Formula, Space group, Case, Functional, Remark, Result
ordered Hf0.5Zr0.5O2, #7, "W dopant on a Hf site next to an Al dopant on a Zr site, polar orthorhombic phase, Hf and Zr in alternate (001) planes, charge -3, spin 1, about C1 symmetry, nucleus: Al with 6 O at 1.83 to 2.09 Å, part of the defect, 3.66 Å from the atom with the most spin", r2SCAN on HSE06 geometries, the isotropic part lacks core polarization, isotropic ²⁷Al hyperfine coupling a 14.7 MHz; axial ²⁷Al hyperfine coupling b (A∥ = a + 2b) 0.89 MHz
In2O3 with an amorphous structure, -, "reaction In-O + H2 → In-H + H-O of one molecule with one In-O bond, at one 2.23 Å bond picked as typical, with the attacked In bonded to 6 O, and the leaving O to 4 In at angles of 101°, 103° and 114° to the bond", rev-vdW-DF2 on r2SCAN+rVV10 geometries, "barely checked against measurements; a learned potential made the glass; probably about 0.2 eV too low, to judge by coupled cluster on molecules; the search is unsure in glasses with a metal; reducing the cations instead may be far more favourable", transition-state energy (relative to the free gas and the empty glass) 1.80 eV
V_O with added S near the a-La2O3/a-SiO2 interface, -, 1.8 Å into the amorphous La2O3 from interface 1, r²SCAN, one site in one model; a metastable level in HSE06; the glass itself may hold the carrier; the defect moves or rebonds away from this site; includes a wider rearrangement of the stack; an unsure charge correction; its depth differs with its charge; the same calculation in HSE06 missed its lab check, transition level above valence band of amorphous La2O3 (+5/+4) 0.69 eV; transition level above valence band of amorphous La2O3 (+3/+2) 0.32 eV
parallel bilayer of CdI2-type ZnI2 sliding from AbC AbC to AbC BcA stacking, -, "sites lettered from the bottom, anions in capitals", r2SCAN+rVV10, -, lattice constant (fixed at the lone layer's) 4.033 Å
α-cristobalite SiO2(101) surface with 4.9 single silanol groups per nm², -, "band of the Si-O stretch of OH bonded to Si (mixed with the motion of the slab's own bonds; 4 modes per cell) at the reacting site after the step O-H* + SiMe3Cl → O-SiMe2Cl* + CH4, 1.6 nm² cell", PBEsol, "not checked against measurements; the product may have lower forms; rough, from few k-points", "infrared intensity (per cell, summed over both in-plane directions) 210 km/mol"
amorphous Al2O3 with an amorphous HfO2 overlayer, -, "O vacancy (charge 0; 5.1 Å into the amorphous HfO2 from the interface; nearest its centre are Hf at 2.2 Å, Hf at 2.2 Å and Hf at 2.3 Å) in a stack", PBEsol on HSE06 geometries, atoms' shifts narrowly missed their lab check; one small model of the interface, initial-state O 1s binding-energy shift caused by the defect (one atom 3.8 Å from the defect's centre) -0.02 eV; initial-state Hf 4f binding-energy shift caused by the defect (one atom 3.8 Å from the defect's centre) 0.02 eV
amorphous InGaZnO_x (In/Ga/Zn molar ratio 2/3/1), -, "O atom (bonded to 1 In, 1 Ga and 1 Zn; to 2 In, 1 Ga and 1 Zn without the defect; 3.24 Å from the defect) at an O vacancy holding one H (charge -1; as H on metal; the missing O was bonded to 3 In and 1 Ga; nearest metals Ga at 2.0 Å, In at 2.3 Å, In at 2.3 Å, In at 2.4 Å and Ga at 2.8 Å)", r²SCAN, "such values missed their lab check; a learned potential made the glass; it may ionize in a larger cell; metals trap two of the electrons, and in HSE06 such forms are almost never as stable as charge +1; includes a lasting rearrangement of the glass", quadrupole coupling C_Q of ¹⁷O 5.17 MHz; field-gradient asymmetry η 0.21
4H-SiC, P63mc, "Mg on Si's site next to interstitial F, 4H polytype, charge 0, spin 1/2, on the quasi-cubic site of Si, about Cs symmetry, nucleus: C with 3 Si at 1.85 to 1.86 Å and 1 Mg at 2.19 Å, with the most spin", DD-PBE0 on HSE06 geometries, -, isotropic ¹³C hyperfine coupling a 49.6 MHz; axial ¹³C hyperfine coupling b (A∥ = a + 2b) 54.4 MHz; net spin on the atom (in its Voronoi cell) 0.567 electrons
NbN, #225, "in shear on (110) along [001], other stresses relaxed", r²SCAN, "in r2SCAN the structure is unstable, or nearly so, even before it's strained", distance between the Nb-N neighbours that the load stretches most (at 14.9% shear strain) 2.211 Å; distance between the Nb-N neighbours that the load stretches most (at 15.8% shear strain) 2.211 Å; distance between the Nb-N neighbours that the load stretches most (at 17.5% shear strain) 2.213 Å; distance between the Nb-N neighbours that the load stretches most (at 21% shear strain) 2.216 Å; distance between the Nb-N neighbours that the load stretches most (at 24.5% shear strain) 2.221 Å; distance between the Nb-N neighbours that the load stretches most (at 28% shear strain) 2.227 Å
Si2CN4, #41, "In dopant on a C site, with the pure elements as reservoirs", rev-vdW-DF2 with HSE06 band edges, not converged with the cell's size; not checked against measurements, formation energy with Fermi level in mid gap 3.65 eV; most stable charge with Fermi level in mid gap -1 e
dissociation of adsorbed CH3CH2I to adsorbed C2H5 and I on Rh(111) with 1.9 preadsorbed acetylacetonate ligands per nm², -, "1.57 nm² cell, acac: acetylacetonate", harmonic transition-state theory on r2SCAN+rVV10//rev-vdW-DF2, the same calculation in rev-vdW-DF2 missed its lab check on clean surfaces' barriers; the slab's lower magnetic state isn't used, "log10 of the forward rate constant in s⁻¹ (200 °C) 9.5; log10 of the forward rate constant in s⁻¹ (300 °C) 10.1; log10 of the forward rate constant in s⁻¹ (400 °C) 10.5; log10 of the backward rate constant in s⁻¹ (300 °C, per site at unit coverages) -4.2"
bare Si(001) slab with the (2×1) reconstruction, -, "band of the wag of GeH2 bonded to two Ge (one mode per cell) at the reacting site after the step Ge2H6(g) → Ge2H5* + H* (at the two atoms of one dimer (bare Ge and bare Ge)), 2.4 nm² cell", PBEsol, the product may have lower forms, harmonic wavenumber 545 cm-1
TiN, Fm-3m, "cleavage through a sheet of V on Ti sites in the (100) plane, 2.79 V per nm² or 1 per 4 primitive cells of the plane, neutral cell, cut between atomic planes 2.12 Å apart, with Ti and N outermost on both sides", r²SCAN, -, traction (at a rigid opening of 2.2 Å) 2.49 GPa
amorphous Ga-Zn oxide (Ga:Zn = 1:2), -, "Zn atom (bonded to 4 O; 3.66 Å from the defect) at an O vacancy (charge 0; the missing O was bonded to 1 Ga and 2 Zn; nearest metals Ga at 1.5 Å, Zn at 1.5 Å, Zn at 1.9 Å, Ga at 3.0 Å and Zn at 3.3 Å)", r²SCAN, not checked against measurements; a learned potential made the glass; with the core hole its sign may differ, initial-state Zn 1s binding-energy shift (relative to its element's mean in the defect-free film) -0.02 eV; initial-state Zn 1s binding-energy shift (relative to the same atom without the defect) -0.03 eV
"N dangling bond backed by two Si, with the N replaced by O, near the interface of Si3N4 on polar GaN", -, "2.5 Å into the amorphous Si3N4 from interface 2, the N face, (000-1), of GaN against Si3N4", HSE06, one site in one model, "net spin moment (charge state -2) 0.00 μB; length of the O atom's shortest bond, to Si (charge state -2) 1.629 Å; intrinsic atomic orbital (IAO) charge of the O atom (charge state -2) -0.93 e"
single Nb-for-Ta substitution 3.3 Å under the terminating Si plane of TaSi2(10-12), -, -, RPBE on rescaled rev-vdW-DF2 geometries, the same calculation in rev-vdW-DF2 missed its lab check on pure metals, "substitution energy (Nb taken from solid Nb, Ta returned to solid Ta) -0.22 eV; segregation energy (from the like site 4.2 Å deep, negative if this site is favored) 0.01 eV"